1. monoclinic K4Cl2IBr (P2/m, no. 10), 3 + 3 superlattice: LDA mean distance from Br to its 6 nearest neighbours 3.206 Å, mean distance from I to its 6 nearest neighbours 3.333 Å